When Rb<sub>2</sub>TeO<sub>2</sub>F<sub>4</sub> [I4/m, tetragonal] (-2.4% uniaxial deformation along [001], cell otherwise fixed) is calculated with r2SCAN meta-GGA (remark: without LO-TO splitting), the highest zone-center phonon frequency is 837 cm-1.
When PbGe<sub>2</sub>Si<sub>2</sub> [R3m, rhombohedral] is calculated with r2SCAN meta-GGA, the lowest optical phonon at the zone centre (negative if imaginary) is 33.13 cm⁻¹, the mean lattice thermal conductivity at 300 K is 23.04 W/(m K), the lattice thermal conductivity across the c axis at 300 K is 28.76 W/(m K) and the mean lattice thermal conductivity at 300 K with a single isotope of each element is 25.54 W/(m K).
When Ba<sub>2</sub>In<sub>2</sub>O<sub>5</sub> [C2/m, monoclinic] is calculated with DFT (PBEsol), the shear modulus (Hill average) is 37.27 GPa, the Young's modulus (Hill average) is 96.47 GPa, the Poisson's ratio (Hill average) is 0.294, the longitudinal speed of sound in a polycrystal is 4.473 km/s and the transverse speed of sound in a polycrystal is 2.415 km/s.
When InGa<sub>2</sub>P<sub>3</sub> [I-4m2, tetragonal] (pressure: 2 GPa) is calculated with r2SCAN meta-GGA, the lattice constant a is 3.920 Å, the lattice constant c is 16.76 Å, the density is 4.478 g/cm³, the mean distance to the nearest neighbour is 2.382 Å, the shortest distance from In to its first shell of neighbours is 2.504 Å and the longest distance from In to its first shell of neighbours is 2.504 Å.
We ran r2SCAN+D3(BJ) on Sn<sub>3</sub>Se<sub>4</sub>Te<sub>2</sub> [P-3m1, trigonal] (under uniaxial strain of -1.6% in the [11-20] direction) and found that its density of states within about 0.2 eV of the Fermi level is 0.168 states/eV per atom, its energy relative to the unstrained cell is 1.509 meV/atom and its uniaxial stress, positive in tension is -1.091 GPa.
We ran rVV10 on Zr2MoS6 [C2/m] and found that its lowest optical phonon at the zone centre (negative if imaginary) is 62.03 cm⁻¹.
When FrK3Br4 [Cmmm] is calculated with HSE06 hybrid DFT, the calculated band gap is 5.18 eV.
When Ba3CaSe4 [Pm-3m] is calculated with PET-OMAD-S (machine-learned potential), the shear modulus (Hill average) is 22.72 GPa, the Young's modulus (Hill average) is 57.41 GPa, the highest zone-centre vibration of the computed cell is 136.2 cm⁻¹, the energy of mixing from BaSe and CaSe in the Fm-3m structure is 68.70 meV/atom, the Poisson's ratio (Hill average) is 0.264 and the longitudinal speed of sound in a polycrystal is 3.841 km/s.
When PtAg<sub>2</sub>Zn<sub>3</sub> [P4/mmm, tetragonal] is calculated with HSE06 hybrid DFT, the lowest optical phonon at the zone centre (negative if imaginary) is 51.92 cm⁻¹.
When LuPtGe<sub>3</sub> [I4mm, tetragonal] is calculated with MS2, the calculated band gap is 0.00 eV.
We ran DFT (PBEsol) on Sc<sub>3</sub>HfZn<sub>4</sub> [P4/mmm, tetragonal] and found that its lowest optical phonon at the zone centre (negative if imaginary) is 70.78 cm⁻¹, its resistivity from phonons at 300 K (in the basal plane) is 37.62 μΩ cm, its resistivity from phonons at 300 K (along c) is 63.18 μΩ cm, its electron-phonon coupling constant λ is 0.328 and its electrons' mean free path at 300 K is 3.698 nm.
When Mg<sub>3</sub>STe<sub>2</sub> [P-3m1, trigonal] is calculated with PET-OMAD-S+D3(BJ) (machine-learned potential), the lowest optical phonon at the zone centre (negative if imaginary) is 76.15 cm⁻¹.
We ran HSE06 hybrid DFT on Zr<sub>2</sub>NiPb [P2<sub>1</sub>/m, monoclinic] (same cell size and shape as Zr<sub>2</sub>NiGe) and found that its density of states within about 0.2 eV of the Fermi level is 0.635 states/eV per atom.
When NbRuSi [P4/nmm, tetragonal] (same cell size and shape as NbCoSi) is calculated with r2SCAN meta-GGA, the resistivity times mean free path, ρλ (along c) is 19.60 10⁻¹⁶ Ω m².
We ran MACE-MPA-0 (machine-learned potential) on ordered Hg<sub>0.2</sub>Zn<sub>0.8</sub>Te [R3m, rhombohedral] and found that its volume is 31.2 Å³/atom.
We ran HSE06 hybrid DFT on VNi [P2<sub>1</sub>/m, monoclinic] (under uniaxial strain of +0.8% in the [010] direction) and found that its volume is 11.6 Å³/atom.
When Ra2CdSeO6 [Fm-3m] (on the lattice of Ra2ZnSeO6) is calculated with r2SCAN meta-GGA, the lowest optical phonon at the zone centre (negative if imaginary) is 110.2 cm⁻¹.
When Ru<sub>4</sub>RhPt [P-6m2, hexagonal] is calculated with LDA+SOC, the calculated band gap is 0.00 eV.
Experiment gives unstrained Li2O (Fm-3m) a static permittivity of 6 (at 7-15 GHz, before irradiation, microwave cavity perturbation). When anticotunnite Li<sub>2</sub>O (+2.4% biaxial strain in (001), no Poisson relaxation) is calculated with r2SCAN meta-GGA, the static dielectric constant is 16.7.
We ran HSE06 hybrid DFT on ordered Cs<sub>0.5</sub>Rb<sub>0.5</sub>Te [Pmc2<sub>1</sub>, orthorhombic] (+1% (001) biaxial strain) and found that its longest distance from Rb to its first shell of neighbours is 4.415 Å.
When SrGa<sub>2</sub>SiN<sub>4</sub> [I-42m, tetragonal] is calculated with PET-MAD-S 1.6 (machine-learned potential), the volume is 12.2 Å³/atom.
In experiments on unstrained V2O3 (R-3c), the ordered moment is 1.2 μB (for V). When corundum V<sub>2</sub>O<sub>3</sub> (-3% (10-10) biaxial strain) is calculated with PBEsol+SOC, the density of states within about 0.2 eV of the Fermi level is 0.413 states/eV per atom, the largest spin moment on one atom is 0.980 μB and the largest orbital moment on one atom, in size is 0.011 μB.
When ScPtAl [P-62m, hexagonal] is calculated with r2SCAN meta-GGA, the formation energy is -1.21 eV/atom.
We ran DFT (PBEsol) on ordered Cd<sub>0.4</sub>Zn<sub>0.6</sub>O [R3m, rhombohedral] and found that its formation energy is -1.24 eV/atom.
When MnFe2Al3 [P4/mmm] is calculated with PET-OMat-S (machine-learned potential), the shear modulus (Hill average) is 81.33 GPa, the Young's modulus (Hill average) is 207.7 GPa, the elastic constant C11 is 224.1 GPa, the elastic constant C12 is 111.7 GPa, the elastic constant C13 is 133.9 GPa and the elastic constant C33 is 190.3 GPa.
When TiCoGe [P-62m, hexagonal] is calculated with BEEF-vdW, the net magnetic moment is 0.13 μB/atom.
We ran MACE-MPA-0 (machine-learned potential) on AlB<sub>2</sub> [P6/mmm, hexagonal] (under uniaxial strain of +0.5% in the [0001] direction) and found that its lowest optical phonon at the zone centre (negative if imaginary) is 244.1 cm⁻¹.
When Pb<sub>3</sub>SnSeTe<sub>3</sub> [P4/mmm, tetragonal] is calculated with HISS+SOC, the volume is 32.2 Å³/atom.
We ran GLLB-SC on Hg<sub>2</sub>Tl<sub>4</sub>ClF<sub>3</sub> [C222, orthorhombic] and found that its calculated band gap is 3.21 eV.
When SiGe<sub>3</sub>N<sub>4</sub>O<sub>2</sub> [P1, triclinic] is calculated with HSE06+BSE, the refractive index at 589 nm with excitons is 2.050.
When HfTiNb<sub>2</sub>Ge<sub>2</sub> [I4mm, tetragonal] is calculated with r2SCAN meta-GGA, the density of states within about 0.2 eV of the Fermi level is 0.487 states/eV per atom.
We ran TM on BaPt<sub>3</sub>Ag<sub>2</sub> [P6/mmm, hexagonal] and found that its formation energy is -0.33 eV/atom.